Simulation summary

* InGaZnO₄ in the amorphous state, O atom (bonded to 2 In, 1 Ga and 1 Zn; 3.05 Å from the defect) at an O vacancy (charge +2; the missing O was bonded to 2 In and 1 Zn; nearest metals In at 2.2 Å, Ga at 2.4 Å, Zn at 2.7 Å, Ga at 3.0 Å and In at 3.0 Å): HSE06 on r2SCAN geometries (remark: such values missed their lab check; a learned potential made the glass) quadrupole coupling C_Q of ¹⁷O 1.47 MHz
* amorphous InGaZnO_x (In/Ga/Zn molar ratio 2/2/1), O atom (bonded to 2 In, 1 Ga and 1 Zn at 1.95 to 2.15 Å), sample 6, generated by quenching, no defect introduced: r²SCAN (remark: such values missed their lab check; a learned potential made the glass) quadrupole coupling C_Q of ¹⁷O -1.99 MHz, field-gradient asymmetry η 0.37
* a-InZnO (In:Zn = 5:1), O atom (neighbours In at 2.08 Å (which has 5 O), In at 2.21 Å (6 O), In at 2.28 Å (6 O), In at 2.61 Å (5 O); 3.07 Å from the defect) at an O vacancy holding one H (charge +1; as H on metal; the missing O was bonded to 3 In; nearest metals In at 2.1 Å, In at 2.3 Å, In at 2.5 Å, In at 3.1 Å and In at 3.2 Å): LAK on r2SCAN geometries (remark: such values missed their lab check; a learned potential made the glass) quadrupole coupling C_Q of ¹⁷O -1.71 MHz, field-gradient asymmetry η 0.59
* In₂O₃ in the amorphous state, O atom (bonded to 4 In; 3.57 Å from the defect) at interstitial H (charge -1; as H on metal; nearest metals In at 1.8 Å, In at 2.0 Å, In at 2.5 Å, In at 3.3 Å and In at 3.7 Å): LAK on r2SCAN geometries (remark: such values missed their lab check; a learned potential made the glass; usually not the lowest form at this charge) quadrupole coupling C_Q of ¹⁷O -2.92 MHz
* amorphous InGaZnO_x (In/Ga/Zn molar ratio 10/1/1), O atom (bonded to 4 In; 3.34 Å from the defect) at an O vacancy (charge 0; the missing O was bonded to 3 In; nearest metals In at 1.9 Å, In at 2.0 Å, In at 2.3 Å, In at 3.5 Å and In at 3.8 Å): LAK on r2SCAN geometries (remark: such values missed their lab check; a learned potential made the glass; it may ionize in a larger cell) quadrupole coupling C_Q of ¹⁷O 2.46 MHz
* amorphous InGaZnO_x (In/Ga/Zn molar ratio 1/1/4), O atom (bonded to 1 Ga and 2 Zn at 1.82 to 1.92 Å), sample 4, generated by quenching, no defect introduced: HSE06 on r2SCAN geometries (remark: such values missed their lab check; a learned potential made the glass) quadrupole coupling C_Q of ¹⁷O 5.45 MHz
* amorphous In-Ga-Zn oxide (In:Ga:Zn = 5:1:3), O atom (bonded to 3 In and 1 Zn; 3.97 Å from the defect) at interstitial H (charge -1; as H on metal; nearest metals Zn at 1.7 Å, In at 1.9 Å, In at 2.9 Å, Zn at 3.1 Å and In at 3.5 Å): r²SCAN (remark: such values missed their lab check; a learned potential made the glass; usually not the lowest form at this charge; includes a lasting rearrangement of the glass) quadrupole coupling C_Q of ¹⁷O 2.75 MHz, field-gradient asymmetry η 0.33
* Ga₂O₃ in the amorphous state, O atom (bonded to 3 Ga; 2.52 Å from the defect) at an O vacancy (charge +2; the missing O was bonded to 3 Ga; nearest metals Ga at 2.6 Å, Ga at 2.8 Å, Ga at 2.8 Å, Ga at 3.0 Å and Ga at 3.2 Å): HSE06 on r2SCAN geometries (remark: such values missed their lab check; a learned potential made the glass) quadrupole coupling C_Q of ¹⁷O 6.30 MHz
* a-InZnO (In:Zn = 2:1), O atom (bonded to 2 In and 2 Zn at 1.92 to 2.36 Å), sample 2, generated by quenching, no defect introduced: r2SCAN with semicore states (remark: such values missed their lab check; a learned potential made the glass) quadrupole coupling C_Q of ¹⁷O -2.65 MHz
* amorphous InGaZnO_x (In/Ga/Zn molar ratio 2/1/3), O atom (bonded to 2 In and 2 Zn; 3.13 Å from the defect) at interstitial H (charge +1; as a hydroxyl; nearest metals Zn at 2.5 Å, Zn at 2.5 Å, In at 2.7 Å, Zn at 2.7 Å and In at 3.0 Å): HSE06 on r2SCAN geometries (remark: such values missed their lab check; a learned potential made the glass; the sign means little, as η is near 1) quadrupole coupling C_Q of ¹⁷O -1.27 MHz
* amorphous In-Ga-Zn oxide (In:Ga:Zn = 1:3:6), O atom (bonded to 2 In and 2 Zn; 3.88 Å from the defect) at an O vacancy holding one H (charge +1; as H on metal; the missing O was bonded to 1 In and 2 Zn; nearest metals Zn at 1.9 Å, In at 2.1 Å, Zn at 2.4 Å, Zn at 3.0 Å and Zn at 3.0 Å): LAK on r2SCAN geometries (remark: such values missed their lab check; a learned potential made the glass; the sign means little, as η is near 1) quadrupole coupling C_Q of ¹⁷O 2.05 MHz
* amorphous InGaZnO_x (In/Ga/Zn molar ratio 4/2/3), O atom (bonded to 2 In and 1 Zn; 2.85 Å from the defect) at an O vacancy holding one H (charge +1; as H on metal; the missing O was bonded to 2 In and 2 Zn; nearest metals In at 2.0 Å, Zn at 2.2 Å, In at 2.3 Å, Zn at 2.6 Å and In at 3.4 Å): LAK on r2SCAN geometries (remark: such values missed their lab check; a learned potential made the glass) quadrupole coupling C_Q of ¹⁷O 5.72 MHz
* amorphous In-Ga-Zn oxide (In:Ga:Zn = 1:1:2), O atom (bonded to 1 Ga and 2 Zn at 1.83 to 1.99 Å), defect-free, quenched sample 5: LAK on r2SCAN geometries (remark: such values missed their lab check; a learned potential made the glass) quadrupole coupling C_Q of ¹⁷O 5.02 MHz
* amorphous In-Ga-Zn oxide (In:Ga:Zn = 3:1:2), O atom (bonded to 1 Ga and 2 Zn; 3.09 Å from the defect) at an O vacancy holding one H (charge +1; as H on metal; the missing O was bonded to 2 In, 1 Ga and 1 Zn; nearest metals Zn at 2.0 Å, In at 2.1 Å, Ga at 2.3 Å, In at 2.5 Å and Zn at 3.2 Å): HSE06 on r2SCAN geometries (remark: such values missed their lab check; a learned potential made the glass) quadrupole coupling C_Q of ¹⁷O 5.27 MHz
* amorphous InGaZnO_x (In/Ga/Zn molar ratio 5/1/6), O atom (of a hydroxyl; neighbours Zn at 1.99 Å (which has 4 O), Zn at 2.08 Å (4 O), In at 2.35 Å (6 O); H at 0.971 Å; 0.97 Å from the defect) at interstitial H (charge -1; as a hydroxyl; nearest metals Zn at 2.4 Å, Zn at 2.5 Å, In at 2.7 Å, Zn at 2.9 Å and Zn at 3.3 Å): HSE06 on r2SCAN geometries (remark: such values missed their lab check; a learned potential made the glass; it may ionize in a larger cell; metals trap two of the electrons, and in HSE06 such forms are almost never as stable as charge +1) quadrupole coupling C_Q of ¹⁷O -6.21 MHz, field-gradient asymmetry η 0.09
* amorphous InGaZnO_x (In/Ga/Zn molar ratio 2/1/1), O atom (bonded to 3 In at 2.00 to 2.07 Å), sample 1, generated by quenching, no defect introduced: r²SCAN (remark: such values missed their lab check; a learned potential made the glass) quadrupole coupling C_Q of ¹⁷O 5.08 MHz, field-gradient asymmetry η 0.38
* a-InGaO (In:Ga = 1:5), O atom (bonded to 3 Ga; 3.13 Å from the defect) at interstitial H (charge +1; as a hydroxyl; nearest metals Ga at 2.3 Å, Ga at 2.4 Å, Ga at 2.5 Å, In at 3.1 Å and In at 3.2 Å): HSE06 on r2SCAN geometries (remark: such values missed their lab check; a learned potential made the glass) quadrupole coupling C_Q of ¹⁷O 4.97 MHz
* amorphous InGaZnO_x (In/Ga/Zn molar ratio 2/1/2), O atom (bonded to 3 In and 1 Zn; to 2 In and 1 Zn without the defect; 2.45 Å from the defect) at interstitial H (charge -1; as H on metal; nearest metals In at 1.9 Å, In at 2.0 Å, Zn at 3.1 Å, Zn at 3.2 Å and In at 3.3 Å): HSE06 on r2SCAN geometries (remark: such values missed their lab check; a learned potential made the glass; the structure isn't a minimum in HSE06; usually not the lowest form at this charge) quadrupole coupling C_Q of ¹⁷O 2.41 MHz
* a-InGaO (In:Ga = 1:1), O atom (of a hydroxyl; neighbours Ga at 1.92 Å (which has 5 O), In at 2.21 Å (6 O), In at 2.52 Å (6 O); H at 0.969 Å; 0.97 Å from the defect) at interstitial H (charge +1; as a hydroxyl; nearest metals Ga at 2.4 Å, In at 2.6 Å, Ga at 2.9 Å, In at 3.0 Å and In at 3.2 Å): LAK on r2SCAN geometries (remark: such values missed their lab check; a learned potential made the glass) quadrupole coupling C_Q of ¹⁷O -6.98 MHz, field-gradient asymmetry η 0.37
* amorphous InGaZnO_x (In/Ga/Zn molar ratio 2/3/1), O atom (bonded to 3 In and 1 Zn; 3.65 Å from the defect) at interstitial H (charge +1; as a hydroxyl; nearest metals In at 2.7 Å, In at 2.8 Å, In at 2.9 Å, In at 2.9 Å and In at 3.0 Å): HSE06 on r2SCAN geometries (remark: such values missed their lab check; a learned potential made the glass) quadrupole coupling C_Q of ¹⁷O -2.29 MHz
* amorphous In-Ga-Zn oxide (In:Ga:Zn = 1:2:1), O atom (bonded to 1 In, 1 Ga and 1 Zn at 1.79 to 2.11 Å), defect-free, quenched sample 1: HSE06 on r2SCAN geometries (remark: such values missed their lab check; a learned potential made the glass) quadrupole coupling C_Q of ¹⁷O 6.25 MHz